Calculated properties

- Y3Al2 (space group #127): DFT (r2SCAN) mean Bader charge (Y) 1.26 e, mean Bader charge (Al) -1.88 e
- Cs2KNaSn4 (space group #63): DFT (r2SCAN) mean Bader charge (Cs) 0.69 e, mean Bader charge (K) 0.80 e, mean Bader charge (Na) 0.79 e, mean Bader charge (Sn) -0.74 e
- Fe2Al (space group Cmcm): DFT (r2SCAN) mean Bader charge (Fe) -0.67 e, mean Bader charge (Al) 1.34 e
- V5WRu6 (space group #10): DFT (r2SCAN) mean Bader charge (V) 1.10 e, mean Bader charge (W) 0.44 e, mean Bader charge (Ru) -0.99 e
- ScAu2Sn (space group #63): DFT (r2SCAN) mean Bader charge (Sc) 1.68 e, mean Bader charge (Au) -1.06 e, mean Bader charge (Sn) 0.44 e
- Sr3Zn2Bi4 (space group C2/m): r²SCAN+rVV10 mean Bader charge (Sr) 1.38 e, mean Bader charge (Zn) 0.08 e, mean Bader charge (Bi) -1.08 e
- SrCaMg2Bi4 (space group #107): r²SCAN+rVV10 mean Bader charge (Sr) 1.39 e, mean Bader charge (Ca) 1.41 e, mean Bader charge (Mg) 1.50 e, mean Bader charge (Bi) -1.45 e
- C12H10FN3O (space group P21): r²SCAN+rVV10 mean Bader charge (C) 0.09 e, mean Bader charge (H) 0.13 e, mean Bader charge (O) -0.64 e, mean Bader charge (N) -0.32 e, mean Bader charge (F) -0.70 e
- Tl5SbSe4Cl2 (space group #38): r²SCAN+rVV10 mean Bader charge (Tl) 0.61 e, mean Bader charge (Sb) 1.19 e, mean Bader charge (Se) -0.70 e, mean Bader charge (Cl) -0.72 e
- SrLaIn2 (space group #123): DFT (r2SCAN) mean Bader charge (Sr) 1.27 e, mean Bader charge (La) 1.25 e, mean Bader charge (In) -1.26 e
- ZrCoRu2B (space group P4/mmm): DFT (r2SCAN) mean Bader charge (Zr) 1.74 e, mean Bader charge (Co) -0.11 e, mean Bader charge (Ru) -0.63 e, mean Bader charge (B) -0.38 e
- Sr2ZnBiN (space group P4/mmm): DFT (r2SCAN) mean Bader charge (Sr) 1.38 e, mean Bader charge (Zn) 0.54 e, mean Bader charge (Bi) -1.64 e, mean Bader charge (N) -1.67 e
- Ca2GaGeP (space group #11): r²SCAN+rVV10 mean Bader charge (Ca) 1.43 e, mean Bader charge (Ga) 0.07 e, mean Bader charge (Ge) -1.27 e, mean Bader charge (P) -1.66 e
- Ca3IrSn3 (space group C2/m): DFT (r2SCAN) mean Bader charge (Ca) 1.38 e, mean Bader charge (Ir) -1.66 e, mean Bader charge (Sn) -0.82 e
- BaZrSi2O7 (space group #14): DFT (r2SCAN) mean Bader charge (Ba) 1.66 e, mean Bader charge (Zr) 2.78 e, mean Bader charge (Si) 3.32 e, mean Bader charge (O) -1.58 e
- C12H10N2O5 (space group #2): r²SCAN+rVV10 mean Bader charge (C) 0.31 e, mean Bader charge (H) 0.21 e, mean Bader charge (O) -0.96 e, mean Bader charge (N) -0.53 e
- LaMgCo2Ge2 (space group #99): DFT (r2SCAN) mean Bader charge (La) 1.37 e, mean Bader charge (Mg) 1.46 e, mean Bader charge (Co) -0.42 e, mean Bader charge (Ge) -1.00 e
- SrRhSb (space group #14): r²SCAN+rVV10 mean Bader charge (Sr) 1.39 e, mean Bader charge (Rh) -0.97 e, mean Bader charge (Sb) -0.42 e
- CeCo4B4-type erbium rhodium boride: DFT (r2SCAN) mean Bader charge (Er) 1.79 e, mean Bader charge (Rh) -0.34 e, mean Bader charge (B) -0.11 e
- Sr3YNi2O8 (space group #38): r²SCAN+U mean Bader charge (Sr) 1.59 e, mean Bader charge (Y) 2.22 e, mean Bader charge (Ni) 1.47 e, mean Bader charge (O) -1.24 e
- Cu3Al14S24 (space group #8): DFT (r2SCAN) mean Bader charge (Cu) 0.63 e, mean Bader charge (Al) 2.37 e, mean Bader charge (S) -1.46 e
- UTaB4 (space group P6/mmm): DFT (r2SCAN) mean Bader charge (U) 1.17 e, mean Bader charge (Ta) 1.59 e, mean Bader charge (B) -0.69 e
- Sr2Au2Ga (space group #15): DFT (r2SCAN) mean Bader charge (Sr) 1.35 e, mean Bader charge (Au) -1.19 e, mean Bader charge (Ga) -0.32 e
- NbCo2Ru (space group P4/mmm): DFT (r2SCAN) mean Bader charge (Nb) 1.21 e, mean Bader charge (Co) -0.26 e, mean Bader charge (Ru) -0.70 e
- YScPd4Al2 (space group P-6m2): DFT (r2SCAN) mean Bader charge (Y) 1.77 e, mean Bader charge (Sc) 1.66 e, mean Bader charge (Pd) -1.62 e, mean Bader charge (Al) 1.52 e
- C7H8ClNOZn (space group #19): r²SCAN+rVV10 mean Bader charge (N) -1.36 e, mean Bader charge (H) 0.06 e, mean Bader charge (Zn) 1.26 e, mean Bader charge (C) 0.22 e, mean Bader charge (O) -1.22 e, mean Bader charge (Cl) -0.68 e
- Sc5PtAu2 (space group #55): DFT (r2SCAN) mean Bader charge (Sc) 1.52 e, mean Bader charge (Pt) -2.87 e, mean Bader charge (Au) -2.38 e
- Na2BaCeCl8 (space group P2/m): r²SCAN+rVV10 mean Bader charge (Na) 0.90 e, mean Bader charge (Ba) 1.61 e, mean Bader charge (Ce) 2.24 e, mean Bader charge (Cl) -0.71 e
- Ba3Pd7Pt2 (space group #166): DFT (r2SCAN) mean Bader charge (Ba) 1.23 e, mean Bader charge (Pd) -0.40 e, mean Bader charge (Pt) -0.45 e
- Cr4Rh4Pt5 (space group #87): DFT (r2SCAN) mean Bader charge (Cr) 1.03 e, mean Bader charge (Rh) -0.26 e, mean Bader charge (Pt) -0.61 e
- Ni7GaAs2 (space group #139): DFT (r2SCAN) mean Bader charge (Ni) 0.01 e, mean Bader charge (Ga) 0.44 e, mean Bader charge (As) -0.24 e
- CdAu2F12 (space group #15): DFT (r2SCAN) mean Bader charge (Cd) 1.59 e, mean Bader charge (Au) 2.22 e, mean Bader charge (F) -0.50 e